DFT results

| Formula | Symmetry | Case | Method | Remark | Result |
|---|---|---|---|---|---|
| interstitial K in amorphous Ni55W45 | - | initial guess: largest voids, structure relaxed, mean across sites | r²SCAN | a learned potential made the glass | q_Bader(K) at the energy minimum 0.49 e; Bader volume of K at rest 12.6 Å^3; magnetic moment of K at rest 0 μB; shortest interatomic distance from K after relaxation 2.49 Å |
| alpha-quartz O2Si | - | hafnium-potassium pair (Hf_Si–K_i), charge +1, atom: K with 8 O at 2.42 to 2.98 Å and 3 Si at 2.96 to 3.09 Å, part of the defect | r²SCAN | - | K Bader charge q (ground state) 0.84 e |
| iridium oxide (IrO2) | P42/mnm | potassium diffusion via vacancies, substitutional on the Ir site, paired with V_Ir | r²SCAN | a structure wasn't relaxed in its final electronic state | Q_B(K, TS) from Bader charge analysis 0.83 e; magnetic moment of K at the transition state 0.01 μB; saddle-point relaxation volume 14.1 Å^3; nearest potassium-oxygen distance at the transition state 2.25 Å |
| interstitial K in amorphous ZrB2 | - | initial guess: largest voids, structure relaxed, mean across sites | r²SCAN | a learned potential made the glass | q_Bader(K) at the energy minimum 0.51 e; Bader volume of K at rest 13.9 Å^3; magnetic moment of K at rest 0 μB; shortest interatomic distance from K after relaxation 2.59 Å |